| formula | space group | case | functional | remark | result |
|---|---|---|---|---|---|
| alpha-Al2O3 | - | C atom occupying an O lattice site (C_O), net magnetization 1 μB (q = +1), 2 μB (q = 0) | HISS | one charge is never the lowest (negative U); a lower electronic state was found; such values missed their lab check | Franck–Condon shift dFC in charge state +1, from the geometry of charge state 0 2.00 eV; Franck–Condon shift dFC in charge state 0, from the geometry of charge state +1 5.52 eV |
| ordered Hf0.5Zr0.5O2 | Pc, monoclinic | Al atom occupying a Zr lattice site (Al_Zr), net magnetization 2 μB (q = +1), 1 μB (q = 0) | HSE06 | the same atoms are lower as another defect; from an extrapolated curve; such values missed their lab check | Franck–Condon shift dFC in charge state +1, from the geometry of charge state 0 1.06 eV; HR factor, q = +1, starting at the q = 0 geometry 32 |
| diamond cubic Si | - | Sb at a substitutional site paired with a F interstitial (Sb_Si–F_i), net magnetization 0 μB (q = +2), 1 μB (q = +1) | HSE06 | one charge is never the lowest (negative U); the pair isn't bound at some charges; such values missed their lab check | Franck–Condon shift dFC in charge state +2, from the geometry of charge state +1 0.26 eV; HR factor, q = +2, starting at the q = +1 geometry 9.0; effective phonon frequency ħΩ for charge state +2 in the +2/+1 configuration coordinate diagram 29 meV; effective phonon frequency ħΩ for charge state +1 in the +2/+1 configuration coordinate diagram 14 meV; free-to-bound emission linewidth at 0 K (hole capture in charge state +1) 0.22 eV |
| beta-Ga2O3 | - | S atom occupying an O lattice site paired with a Ga vacancy defect (S_O–Vac_Ga), Ga site with 4 O neighbours at a mean 1.84 Å and O site with 3 Ga neighbours at a mean 1.91 Å, magnetic moment 0 μ_B at q = -1 and 1 μ_B at q = -2, metastable configuration at q = -1 | HISS | the same atoms are lower as another defect; a lower electronic state was found; one charge is never the lowest (negative U); from an extrapolated curve; such values missed their lab check | Franck–Condon shift dFC in charge state -2, from the geometry of charge state -1 3.59 eV |